DFT results

pyrite-type RuSe<sub>2</sub>, neutral antisite ruthenium on the selenium sublattice, 24-atom cell, Se-rich / PBEsol / E<sub>form</sub> 5.22 eV
ZnRu<sub>7</sub>Si<sub>8</sub> (space group I4/mmm), close pair / PBEsol (remark: doubtful) / pair interaction energy E<sub>int</sub> (negative values indicate attraction) -0.256 eV
CaNi<sub>2</sub> (space group P6<sub>3</sub>/mmc), neutral antisite nickel on the calcium sublattice, 36-atom cell / PBEsol / DOS near E<sub>F</sub> (about ±0.4 eV) 1.124 states/eV per atom / spin polarization P close to the Fermi level -4.54 % / largest local spin magnetic moment μ<sub>spin</sub> 0.085 μB
ScMnRuSi2 (space group I-4m2) / PBEsol / magnetization M 0.53 μB per atom
Sc<sub>5</sub>Ru<sub>4</sub>Au (space group P4/mmm), (110)-oriented surface, 9.1 Å film / r²SCAN+SOC (remark: doubtful: it includes the strain energy of another functional's geometry) / surface energy per unit area 1.93 J/m²
Fe<sub>3</sub>Pt<sub>5</sub> (space group P2/m), substitutional iridium on the platinum site (site 4 of 4), 1 in 20 / PBEsol / substitution energy E<sub>sub</sub> 0.44 eV
SnCdSTe (space group Pmmn) / MACE-MPA-0 (machine-learned potential) / V/N 26.9 Å^3/atom
CaMgGe4O10 (space group Pmc21) / r²SCAN+rVV10 (remark: doubtful: it includes the strain energy of another functional's geometry) / enthalpy of mixing ΔH<sub>mix</sub> from the Pbam end members CaGe<sub>2</sub>O<sub>5</sub> and MgGe<sub>2</sub>O<sub>5</sub> 8.570 meV atom⁻¹
SrSc<sub>2</sub>O<sub>4</sub> (space group Cmcm), substitutional lead on the scandium site, 1 in 12 / HSE06 / computed largest E<sub>g</sub> near the Fermi energy 1.729 eV / computed electronic gap between occupied and empty levels 0.950 eV / total magnetic moment per cell 1 μB / largest local spin magnetic moment μ<sub>spin</sub> 0.193 μB
CsNa<sub>2</sub>H<sub>2</sub>F (space group Immm), neutral fluorine monovacancy, 30-atom cell / GW (G0W0@r²SCAN) / computed largest E<sub>g</sub> near the Fermi energy 2.147 eV / computed electronic gap between occupied and empty levels 2.075 eV
Hf<sub>4</sub>ZrSe<sub>8</sub>Te<sub>2</sub>, neutral antisite zirconium on the hafnium sublattice (site 2 of 4) in a sheet, 30-atom cell / HSE06 (remark: doubtful: the cell may not be fully relaxed) / electron affinity (EA) 4.86 eV
Hf<sub>4</sub>ZrS<sub>8</sub>Te<sub>2</sub> (space group P3m1), neutral tellurium monovacancy (next to 3 Zr), 45-atom cell, from the pure elements / rVV10 / E<sub>form</sub> 2.01 eV
Ti<sub>2</sub>WCuAl<sub>8</sub> (space group Amm2), substitutional iron on the aluminum site (next to 8 Al, 1 Cu, 2 Ti and 1 W), 1 in 24 / r2SCAN / DOS near E<sub>F</sub> (about ±0.4 eV) 0.379 states/eV per atom / spin polarization P close to the Fermi level -5.87 % / total magnetic moment per cell 2.2 μB / largest local spin magnetic moment μ<sub>spin</sub> 2.492 μB
Ga<sub>2</sub>Al<sub>5</sub>PAs<sub>6</sub> (space group Cm), neutral antisite phosphorus on the gallium sublattice (next to 3 As and 1 P), 28-atom cell, from the pure elements / OFR2 (remark: doubtful: it includes the strain energy of another functional's geometry) / E<sub>form</sub> 2.53 eV
Zr2WTiTe8 (space group P-1), Sc substituting for Zr, 1 in 6 / r²SCAN+rVV10 / substitution energy E<sub>sub</sub> -0.40 eV
MgV<sub>2</sub>Ga<sub>4</sub> (space group I4/mmm) / vdW-DF / DOS near E<sub>F</sub> (about ±0.4 eV) 0.573 states/eV per atom
Ti<sub>2</sub>Ni<sub>2</sub>Sn (space group P4<sub>2</sub>/mnm), neutral titanium monovacancy (7-fold site), 40-atom cell / PBEsol / DOS near E<sub>F</sub> (about ±0.4 eV) 0.676 states/eV per atom
Ga3AlN2As2 (space group Pm) / r2SCAN / DOS near E<sub>F</sub> (about ±0.4 eV) 0.102 states/eV per atom
BaSe<sub>2</sub>S (space group P-42<sub>1</sub>m), (100)-oriented surface, 14.1 Å film / HSE03 / computed min. direct gap 1.771 eV
Nb<sub>5</sub>Al<sub>3</sub> (space group I4/mcm) / PET-OMAD-S (machine-learned potential) / bulk modulus 143 GPa
Mg2CdS2Se (space group Cmc21) / MACE-MPA-0 (machine-learned potential) / V/N 25.5 Å^3/atom
InSbTe<sub>2</sub>S (space group Cm) / r²SCAN+D3(BJ) (remark: doubtful: the gap is so narrow that the bands may be inverted) / directionally averaged hole effective mass (harmonic mean) 0.546 m_0
ordered Sn<sub>0.25</sub>Si<sub>0.25</sub>Ge<sub>0.5</sub> (space group Pmm2), substitutional lead on the tin site (site 3 of 3), 12.5% Pb / r2SCAN / unit-cell parameter a 4.129 Å / cell parameter along the b axis 8.276 Å / unit-cell parameter c 11.71 Å / average bond length at the dopant site (4 nearest neighbors) 2.670 Å / relative change in mean atomic volume 0.657 %
MnFe<sub>2</sub>Co<sub>3</sub> (space group Cmmm), (010)-oriented surface, 4.0 Å film / HSE06 / computed band gap 0.00 eV